Calculations on tetragonal TiTe (titanium monotelluride) in P4/nmm with r²SCAN+D3(BJ) yield a lattice constant a of 3.559 Å, a lattice constant c of 7.023 Å, a density of 6.550 g/cm³, a mean distance to the nearest neighbour of 2.800 Å and a mean spacing of the layers of 7.023 Å. Calculations on P substituting for Se in TaMo3S7Se in P3m1 (1 in 4) with r²SCAN+D3(BJ) yield a lattice constant a of 3.226 Å, a lattice constant c of 24.59 Å, a mean distance from the doped site to its 3 nearest neighbours of 2.404 Å and a change in volume per atom of -0.597 %. With r²SCAN, we obtain for Rh replacing Cu in delafossite LaCuO2 in R-3m (1 in 8) a lattice constant a of 3.857 Å, a lattice constant c of 16.94 Å, a mean distance from the doped site to its 2 nearest neighbours of 1.892 Å and a change in volume per atom of 0.631 %. With r²SCAN, we obtain for monoclinic Ag2GaS3 in Cc a lattice constant a of 6.811 Å, a lattice constant b of 12.16 Å and a lattice constant c of 6.673 Å. Calculations on Hf replacing Cr in Cu3Au-type CrPt3 (1 in 8) with GGA-PBEsol yield a lattice constant a of 3.880 Å, a mean distance from the doped site to its 12 nearest neighbours of 2.769 Å and a change in volume per atom of 1.435 %. With GGA-PBEsol, we obtain for Gd replacing La in hexagonal La3Pt2In3 in P-62m (1 in 9) a lattice constant a of 7.758 Å, a lattice constant c of 3.869 Å, a mean distance from the doped site to its 10 nearest neighbours of 3.178 Å and a change in volume per atom of -1.085 %. With HSE, we obtain for monoclinic BaHBr2 in P2/m a lattice constant a of 5.466 Å, a lattice constant b of 5.510 Å and a lattice constant c of 7.780 Å. With GGA-PBEsol, we obtain for a (11-20)-oriented film of ScMoC2 (about 8 Å thick (on the ordered crystal's own axes)) a lattice constant a of 5.376 Å, a lattice constant b of 10.39 Å, a mean distance to the nearest neighbour of 2.006 Å and a height between the outermost atoms of 6.258 Å. With r²SCAN, we obtain for Cd replacing Pd in tetragonal SrPdGe3 in I4mm (1 in 5) a lattice constant a of 4.543 Å, a lattice constant c of 10.27 Å, a mean distance from the doped site to its 5 nearest neighbours of 2.700 Å and a change in volume per atom of 2.500 %. With r²SCAN+D3(BJ), we obtain for Br replacing Te (site 3 of 4) in monoclinic ordered W0.75Mo0.25SeTe in Pm (25% Br) a lattice constant a of 6.052 Å, a lattice constant b of 3.389 Å, a lattice constant c of 13.73 Å, a mean distance from the doped site to its 3 nearest neighbours of 2.609 Å and a change in volume per atom of -2.414 %. Calculations on Si substituting for As (site 2 of 4) in Ga8N3As4Sb in P3m1 (25% Si) with r²SCAN yield a lattice constant a of 3.700 Å, a lattice constant c of 25.14 Å, a mean distance from the doped site to its 4 nearest neighbours of 2.352 Å and a change in volume per atom of -1.550 %. Calculations on monoclinic ordered Sn0.0625Ge0.375Si0.5625 in Pm with r²SCAN yield a lattice constant a of 6.824 Å, a lattice constant b of 3.938 Å and a lattice constant c of 13.03 Å. Calculations on Cu replacing Pd in orthorhombic TaPd2 in Immm (1 in 18) with r²SCAN yield a lattice constant a of 2.864 Å, a lattice constant b of 3.847 Å, a lattice constant c of 8.406 Å, a mean distance from the doped site to its 12 nearest neighbours of 2.775 Å and a change in volume per atom of -0.616 %. Calculations on Al replacing Ni in CuAl2-type Ta2Ni (1 in 8) with r²SCAN yield a lattice constant a of 6.216 Å, a lattice constant c of 4.863 Å, a mean distance from the doped site to its 10 nearest neighbours of 2.643 Å and a change in volume per atom of 1.287 %. With r²SCAN, we obtain for Fe replacing Ti (site 2 of 2) in Ni3Ti-type TiPt3 (1 in 8) a lattice constant a of 5.544 Å, a lattice constant c of 9.030 Å, a mean distance from the doped site to its 12 nearest neighbours of 2.776 Å and a change in volume per atom of -0.326 %. Calculations on Ti replacing Zr in tetragonal ZrTaV2Ge2 in P4mm (1 in 4) with r²SCAN yield a lattice constant a of 3.626 Å, a lattice constant c of 7.175 Å, a mean distance from the doped site to its 5 nearest neighbours of 2.649 Å and a change in volume per atom of -1.398 %. With r²SCAN, we obtain for tetragonal ordered Ca4Sb2.5P0.5 in I-4 a lattice constant a of 9.329 Å and a lattice constant c of 9.447 Å. With r²SCAN, we obtain for tetragonal Ti2AlSn in P4/mmm a lattice constant a of 4.086 Å and a lattice constant c of 4.175 Å. Calculations on tetragonal Fe2NiZnN in P4/mmm with r²SCAN yield a lattice constant a of 3.767 Å and a lattice constant c of 3.810 Å. With r²SCAN, we obtain for Ga substituting for Al (site 2 of 2) in Al2B3As3Sb2 in C2 (1 in 10) a lattice constant a of 5.275 Å, a lattice constant b of 27.53 Å, a lattice constant c of 3.706 Å, a mean distance from the doped site to its 4 nearest neighbours of 2.486 Å and a change in volume per atom of -0.136 %. With r²SCAN+D3(BJ), we obtain for Nb replacing Ta in 2H-tantalum diselenide (1 in 8) a lattice constant a of 3.453 Å, a lattice constant c of 12.97 Å, a mean distance from the doped site to its 6 nearest neighbours of 2.599 Å and a change in volume per atom of 0.284 %. With r²SCAN, we obtain for Cd substituting for Hg in AgCuHgGeTe4 in I-4 (1 in 5) a lattice constant a of 6.329 Å, a lattice constant c of 12.15 Å, a mean distance from the doped site to its 4 nearest neighbours of 2.860 Å and a change in volume per atom of -0.002 %. Calculations on As replacing Nb in tetragonal LaNbO4 (lanthanum niobate) in I4_1/a (12.5% As) with HSE yield a lattice constant a of 5.373 Å, a lattice constant c of 11.66 Å, a mean distance from the doped site to its 4 nearest neighbours of 1.703 Å and a change in volume per atom of -0.551 %. Calculations on Lu replacing La in tetragonal LaCuCoP2 in I-4m2 (1 in 5) with GGA-PBEsol yield a lattice constant a of 3.922 Å, a lattice constant c of 9.663 Å, a mean distance from the doped site to its 16 nearest neighbours of 3.044 Å and a change in volume per atom of -3.190 %.